{"formula": "MgPb3S2Se2", "sg": "Pmm2", "xc": "SCAN", "remark": "doubtful: it includes the strain energy of another functional's geometry", "energy of formation [eV per atom]": -0.8}